* SnTiS$_{4}$ [I-4]: PET-OMat-S (machine-learned potential) E$_{form}$ -0.7 eV per atom
* AlTa$_{2}$ [Cmcm]: DFT-PBEsol E$_{form}$ -0.1 eV per atom; vs measured: AlTa2 (P42/mnm): formation enthalpy -34.2 kJ/mol (298 K, Knudsen effusion mass spectrometry)
* InTi$_{4}$C$_{2}$S [P-6m2]: DFT (LDA) (remark: doubtful: it includes the strain energy of another functional's geometry) E$_{form}$ -1.1 eV per atom
* MgSc2HfO6 [R-3]: MACE-MPA-0 (machine-learned potential) E$_{form}$ -3.4 eV per atom
* HgCdZnSe$_{2}$Te [Cm]: MACE-MPA-0 (machine-learned potential) E$_{form}$ -0.5 eV per atom
* PdCoMn$_{4}$Ti$_{6}$ [I4/mmm]: DFT (r2SCAN) E$_{form}$ -0.3 eV per atom
* MoVC$_{2}$ [R3m]: DFT-PBEsol E$_{form}$ -0.3 eV per atom
* Sc2ZrGa [P4/mmm]: SevenNet-l3i5 (machine-learned potential) E$_{form}$ -0.3 eV per atom